DFT results

Calculations on a complex of a fluorine-for-oxygen substitution and an arsenic-for-silicon substitution ($\mathrm{F_{O}}$–$\mathrm{As_{Si}}$) in alpha-quartz SiO$_{2}$ (space group P3$_{2}$21) (charge -1, spin 1/2, about C1 symmetry, nucleus: O with 2 Si at 1.61 Å, 3.53 Å from the atom with the most spin) with HSE (remark: this charge is never the stable one) yield an isotropic hyperfine parameter a for ¹⁷O of -4.86 MHz, an anisotropic part b of the ¹⁷O hyperfine interaction (A∥ = a$_{iso}$ + 2b) of -1.18 MHz, a ¹⁷O quadrupolar coupling constant C$_{Q}$ of -5.58 MHz, an asymmetry parameter η of 0.20, an atomic spin population (Voronoi partitioning) of 0.016 electrons and a spin-up minus spin-down s occupation in the atom's PAW sphere of 0.001 electrons.